| Formula | Symmetry | Method | Effective mass of electrons [m0] |
|---|---|---|---|
| trigonal TlCoSbCl6 | #149 | r2SCAN+U+rVV10 | 18.00 |